Task: estimate the r2SCAN+rVV10 result for MoCl5 adsorbed on a full inhibitor layer of butylphosphonic acid (bound by BuPO3H2 + OH* → PC4H10O3* + H2O; 5.4 per nm²), less one molecule per cell, on amorphous Al2O3 surface with an OH density of 7.2 nm⁻² (1.11 nm² cell) (remark: one patch of a glass that a learned potential made; the reference layer relaxed to a lower form; the slab has a lower form).
Answer: nearest-neighbor distance from the molecule's Cl to surface H 2.21 Å, nearest-neighbour distance from the molecule's Mo to inhibitor O 1.94 Å, vertical distance of the precursor's Mo above the undisturbed layer's highest heavy atom -2.4 Å and Bader charge of the adsorbate -0.29 e

Q: What does r2SCAN+rVV10 give for MoCl5 adsorbed on a full inhibitor layer of 2,2,6,6-tetramethyl-3,5-heptanedione (enol) (bound by Hthd + NH2* → C11H19O2* + NH3; 1.7 per nm²), less one molecule per cell, on amorphous Si3N4, surface groups: 4.3 NH2/nm² + 4.3 NH/nm² (1.16 nm² cell) (remark: one patch of a glass that a learned potential made; the adsorbed precursor is ionized, so this holds only at about one per cell; the reference layer relaxed to a lower form; the slab has a lower form)?
A: The nearest-neighbor distance from the molecule's Cl to surface H is 2.47 Å, the vertical distance of the precursor's Mo above the undisturbed layer's highest heavy atom is -1.6 Å and the Bader charge of the adsorbate is -0.53 e.

Task: estimate the r2SCAN+rVV10 result for GeCl4 adsorbed on amorphous SiO2 surface with an OH density of 4.1 nm⁻² (1.45 nm² cell) (remark: one patch of a glass that a learned potential made; the reference surface relaxed to a lower form; the slab has a lower form).
Answer: nearest-neighbor distance from the molecule's Cl to surface H 2.28 Å and Bader charge of the adsorbate 0.04 e